First-principles data

Compound  Case  Method  Remark  Result
monoclinic zirconium dioxide  substitutional gallium impurity at the zirconium site adjacent to a substitutional carbon impurity at the oxygen site, charge +3, on the O site with 3 Zr at 2.05 to 2.16 Å, atom: O with 1 C at 1.28 Å and 2 Zr at 2.17 to 2.43 Å, 1.3 Å from the defect  DFT (r2SCAN)  -  net Bader charge on O in the ground state -1.29 e; shift in the QTAIM atomic charge of O from its value in the defect-free crystal 0.01 e
hydroxylated m-HfO₂(1̄11) with terminal and bridging OH coverages of 2.3 and 2.3 nm⁻²  O atom (in Cl2OV; bonded to V, and to Hf of the surface) of the adsorbed product of the step O-H* + VOCl3 → O-VOCl2* + HCl, adsorbed at an areal density of 0.76/nm²  r2SCAN on r2SCAN+rVV10 geometries  the product may have lower forms  O Bader charge (ground state) -0.93 e; Bader charge on core-ionised O, counting the hole's positive charge -0.62 e; number of electrons gained by the adsorbate on core-hole formation from Bader analysis, which overestimates the charge transfer 0.40
a-SiO₂ between two W(110) contacts (1.8 extra O/nm²)  O atom (bonded to 2 Si at 1.61 to 1.67 Å with an angle of 126°; 2.4 Å from the defect's centre; 3.4 Å into the amorphous SiO2 from the electrode's outer plane) at an O vacancy (1.7 Å into the amorphous SiO2 from the electrode's outer plane) in a stack  DFT (r2SCAN)  one small model of the interface; the stack has a lower, rebuilt form  O Bader charge (ground state) -1.67 e; number of screening electrons drawn onto the core-hole atom in states within roughly 1 eV of the Fermi energy -0.01
α-cristobalite SiO₂ (101) with silanol number α_OH = 4.9 nm⁻² (single silanols)  O atom (in C9H17N2O3Zr; bonded to 2 O) of the adsorbed product of the step O-Zr(C5H5)(NMe2)2* + O3 → O-Zr(NMe2)2(C5H5O3)* (earlier: ZrCp(NMe2)3 binds at O-H and loses NMe2 as HNMe2), adsorbed at an areal density of 0.61/nm²  r2SCAN on r2SCAN+rVV10 geometries  the product may have lower forms  O Bader charge (ground state) -0.05 e
bare Pd(111)  O atom (bonded to H and C) of intact adsorbed HCOOH, coverage 0.95 per nm²  r2SCAN on r2SCAN+rVV10 geometries  -  O Bader charge (ground state) -1.22 e; Bader charge on core-ionised O, counting the hole's positive charge -0.79 e; number of electrons gained by the adsorbate on core-hole formation from Bader analysis, which overestimates the charge transfer 0.54
hydroxylated rutile SnO₂(110) (OH_t 4.7 nm⁻², OH_br 4.7 nm⁻²)  surface O atom (bonded to H and Sn, and to Sn of the adsorbate; donating an H bond to O; 0.1 Å above the adsorbate-free surface's top heavy atom) beside the adsorbed product of the step (O)2Sn(NMe2)2* + H2O → (O)2Sn(NMe2)(OH)* + HNMe2 (earlier: Sn(NMe2)4 binds at O-H and loses NMe2 as HNMe2, then the grafted group loses NMe2 as HNMe2 to another O-H), adsorbed at an areal density of 0.78/nm²  r2SCAN on r2SCAN+rVV10 geometries  one NMe2 had taken a further hydrogen beforehand, which the equation doesn't show; the product may have lower forms  O Bader charge (ground state) -1.29 e; Bader charge on core-ionised O, counting the hole's positive charge -0.84 e
argutite (germania)  substitutional gallium impurity at the germanium site adjacent to a substitutional arsenic impurity at the germanium site, q = 0  DFT (r2SCAN)  -  mean Bader charge on 2 O atoms at 1.2 Å from the defect centre -1.24 e; mean Bader charge on 4 O atoms at 2.4 Å from the defect centre -1.27 e; mean Bader charge on 2 O atoms at 3.1 Å from the defect centre -1.23 e; mean Bader charge on 2 O atoms at 3.2 Å from the defect centre -1.30 e; mean Bader charge on 2 O atoms at 3.6 Å from the defect centre -1.29 e; mean Bader charge on 2 Ge atoms at 4.3 Å from the defect centre 2.58 e